Simulation summary

Compound & Space group & Case & Method & Remark & Result \\
\hline
InSe3 & P1 & interstitial H & DFT-HSE06 & further charges may be stable & trap level Et − Ev (+/-) 1.22 eV; trap depth Ec − Et (+/-) 0.18 eV \\
zircon-type ScVO4 & I4_1/amd & Zr dopant on a Sc site & r2SCAN with HSE06 band edges & further charges may be stable & trap level Et − Ev (+/0) 3.58 eV; trap depth Ec − Et (+/0) 0.58 eV \\
CaGaO(BO3) & Ccc2 & N dopant on an O site, 8d site (0.2, 0.36, 0.32) & DFT-HSE06 & - & trap level Et − Ev (3+/2+) 0.59 eV; trap depth Ec − Et (3+/2+) 5.27 eV; trap level Et − Ev (0/-) 2.95 eV; trap depth Ec − Et (0/-) 2.91 eV \\
AgIn5Se8 & P-42m & Se-site vacancy, Wyckoff 4n, x = 0.28, y = 0.28, z = 0.88 & DD-RSH-CAM & - & trap level Et − Ev (2+/0) 0.38 eV; trap depth Ec − Et (2+/0) 1.12 eV \\
In6Se7 & P2_1/m & P dopant on a Se site, site multiplicity 2, Wyckoff letter e, coordinates 0.24 0.25 0.23 & r2SCAN+rVV10 with HSE06 band edges & - & trap level Et − Ev (0/-) 0.00 eV; trap depth Ec − Et (0/-) 0.30 eV \\
KZn2(BO3)Cl2 & R32 & Al dopant on a Zn site & r2SCAN with HSE06 band edges & further charges may be stable & trap level Et − Ev (+/0) 4.92 eV; trap depth Ec − Et (+/0) 0.67 eV \\
Ca6Sb2AsP & P2_1/c & C dopant on an As site & DFT-HSE06 & - & trap level Et − Ev (+/0) 0.23 eV; trap depth Ec − Et (+/0) 1.46 eV; trap level Et − Ev (0/-) 0.83 eV; trap depth Ec − Et (0/-) 0.87 eV \\
zinc-blende GaP & F-43m & Cd on Ga's site next to a vacancy of Ga & DFT-HSE06 & Cd_Ga–v_Ga(0) can rearrange into a lower defect; the host may rearrange around Cd_Ga–v_Ga(0); Cd_Ga–v_Ga can rearrange into a lower defect & trap level Et − Ev (0/2-) 1.10 eV; trap depth Ec − Et (0/2-) 1.14 eV \\
Zr2Pt2GaSb & I-42d & Sb-site vacancy & r2SCAN with HSE06 band edges & further charges may be stable & trap level Et − Ev (0/-) 0.81 eV; trap depth Ec − Et (0/-) 0.59 eV; trap level Et − Ev (-/2-) 1.01 eV; trap depth Ec − Et (-/2-) 0.39 eV; trap level Et − Ev (2-/3-) 1.26 eV; trap depth Ec − Et (2-/3-) 0.14 eV \\
ZnBeSe2 & I-42d & Zn-site vacancy & r2SCAN with HSE06 band edges & - & trap level Et − Ev (-/2-) 1.26 eV; trap depth Ec − Et (-/2-) 2.35 eV \\
Sr2GaSbO6 & I4/m & N on O's site, site 4e at 0 0 0.25 & r2SCAN with HSE06 band edges & - & trap level Et − Ev (+/0) 1.35 eV; trap depth Ec − Et (+/0) 1.88 eV; trap level Et − Ev (0/-) 2.24 eV; trap depth Ec − Et (0/-) 0.99 eV \\
m-ZrO2 & - & Cu interstitial & r2SCAN with HSE06 band edges & further charges may be stable & trap level Et − Ev (3+/2+) 1.11 eV; trap depth Ec − Et (3+/2+) 4.09 eV; trap level Et − Ev (2+/+) 2.37 eV; trap depth Ec − Et (2+/+) 2.84 eV; trap level Et − Ev (+/-) 4.50 eV; trap depth Ec − Et (+/-) 0.71 eV \\
Ba2GeSb4S10 & P4_2/mbc & Te dopant on a Sb site, Wyckoff position 8h (0.13, 0.41, 0) & DFT-HSE06 & - & trap level Et − Ev (+/-) 1.07 eV; trap depth Ec − Et (+/-) 0.78 eV \\
Cs3Pr2PmS6 & C2/m & N on S's site, site 8j at 0.23 0.34 0.69 & DD-RSH-CAM & 4f levels left out & trap level Et − Ev (3+/2+) 0.42 eV; trap depth Ec − Et (3+/2+) 3.29 eV; trap level Et − Ev (2+/+) 1.71 eV; trap depth Ec − Et (2+/+) 1.99 eV; trap level Et − Ev (+/-) 1.77 eV; trap depth Ec − Et (+/-) 1.94 eV \\
Na2Li(NH2)3 & P42/m & interstitial N & r2SCAN with HSE06 band edges & - & trap level Et − Ev (+/0) 1.37 eV; trap depth Ec − Et (+/0) 2.62 eV; trap level Et − Ev (0/-) 3.46 eV; trap depth Ec − Et (0/-) 0.53 eV \\
fibrous red P & P-1 & H interstitial & r2SCAN+rVV10 with HSE06 band edges & - & trap level Et − Ev (+/-) 1.56 eV; trap depth Ec − Et (+/-) 0.78 eV \\